Calculations on Ca5Ge5Si2 (C2/m) with r2SCAN meta-GGA yield an imaginary dielectric function ε2 (interband only) at 3 eV of 14 and an imaginary dielectric function ε2 (interband only) at 5 eV of 6.9.
With r2SCAN meta-GGA, we obtain for TaRhSi (P21/m) an imaginary dielectric function ε2 (interband only) at 3 eV of 19 and an imaginary dielectric function ε2 (interband only) at 5 eV of 10.
Calculations on Sr2SnBiN (P4/mmm) with r2SCAN+rVV10 yield an imaginary dielectric function ε2 (interband only) at 3 eV of 6.9 and an imaginary dielectric function ε2 (interband only) at 5 eV of 6.1.
Calculations on CuS2 (Pa-3) with r2SCAN meta-GGA yield an imaginary dielectric function ε2 (interband only) at 0.5 eV of 17, an imaginary dielectric function ε2 (interband only) at 0.75 eV of 12, an imaginary dielectric function ε2 (interband only) at 1 eV of 8.3, an imaginary dielectric function ε2 (interband only) at 1.25 eV of 4.5, an imaginary dielectric function ε2 (interband only) at 1.5 eV of 3.3 and an imaginary dielectric function ε2 (interband only) at 2 eV of 0.82.
With r2SCAN meta-GGA, we obtain for Hf3Ti7Ga3Sb3 (P-62m) an imaginary dielectric function ε2 (interband only) at 3 eV of 11 and an imaginary dielectric function ε2 (interband only) at 5 eV of 11.
Calculations on Ta4GaP (P4/mcc) with r2SCAN meta-GGA yield an imaginary dielectric function ε2 (interband only) at 3 eV of 20 and an imaginary dielectric function ε2 (interband only) at 5 eV of 11.
With r2SCAN meta-GGA, we obtain for LaFeCo3B (P6/mmm) an imaginary dielectric function ε2 (interband only) at 3 eV of 17 and an imaginary dielectric function ε2 (interband only) at 5 eV of 8.4.
Calculations on inverse perovskite Ti3InC with r2SCAN meta-GGA yield an imaginary dielectric function ε2 (interband only) at 3 eV of 12 and an imaginary dielectric function ε2 (interband only) at 5 eV of 12.
With r2SCAN meta-GGA, we obtain for Pd2O3 (Cmmm) an imaginary dielectric function ε2 (interband only) at 3 eV of 12 and an imaginary dielectric function ε2 (interband only) at 5 eV of 5.5.
Calculations on Pd2PtCu2Au2 (C2/m) with r2SCAN meta-GGA yield an imaginary dielectric function ε2 (interband only) at 3 eV of 11 and an imaginary dielectric function ε2 (interband only) at 5 eV of 5.3.
Calculations on Mn4Co3Ru (Pmmm) with r2SCAN meta-GGA yield an imaginary dielectric function ε2 (interband only) at 3 eV of 27 and an imaginary dielectric function ε2 (interband only) at 5 eV of 7.4.
With r2SCAN meta-GGA, we obtain for Co3PtAl4 (P4/mmm) an imaginary dielectric function ε2 (interband only) at 0.5 eV of 32, an imaginary dielectric function ε2 (interband only) at 0.75 eV of 26, an imaginary dielectric function ε2 (interband only) at 1 eV of 15, an imaginary dielectric function ε2 (interband only) at 1.25 eV of 16, an imaginary dielectric function ε2 (interband only) at 1.5 eV of 17 and an imaginary dielectric function ε2 (interband only) at 2 eV of 14.